Simulation summary

When the band of the O-H stretch of hydrogen-bonded OH bonded to Ta (one mode per cell) at the reacting site after the step Ta-O-H* + HfCl4 → Ta-O-HfCl3* + HCl (earlier: TaCl5 binds at O-H and loses Cl as HCl, then H2O replaces the grafted group's Cl with OH, releasing HCl (four times)) on hydroxylated (101) face of α-cristobalite SiO2 with 4.9 OH nm⁻² present as single silanols (cell area 1.6 nm²) is calculated with GGA-PBEsol (remark: not checked against measurements; the product may have lower forms; rough, from few k-points), the IIR per cell (in-plane, x + y) is 3000 km/mol.